r2SCAN+SOC run on monoclinic Ba3IrO6 (C2/m) finished: orbital magnetic moment of iridium with spins along [304] = -0.020 Bohr magnetons, orbital magnetic moment of iridium with spins along the b axis = -0.026 Bohr magnetons
r2SCAN+rVV10 with HSE06 band edges run on cubic Au3NbTe4 (P-43m), Ba replacing Au (remark: further charges may be stable) finished: number of unpaired electrons in the -1 charge state = 2